Q: What does optB88-vdW give for a PbCdSeTe(11-20) slab (P3m1, trigonal) (11.6 Å film) (remark: doubtful: it includes the strain energy of another functional's geometry)?
A: The surface formation energy is 0.25 J m⁻².

Q: What does rigid-ion Morse (force field) give for the (100) surface of SnGeO4 (P-421m) (9.2 Å film)?
A: The surface formation energy is 2.04 J m⁻².

Task: estimate the MACE-MPA-0 (machine-learned potential) result for a Ga3As2Bi(100) slab (I-4m2, tetragonal) (8.5 Å film).
Answer: surface formation energy 0.41 J m⁻²

Task: estimate the rigid-ion Morse (force field) result for an ordered Mg0.5Zn0.5O(11-20) slab (R3m, rhombohedral) (8.2 Å film).
Answer: surface formation energy 1.28 J m⁻²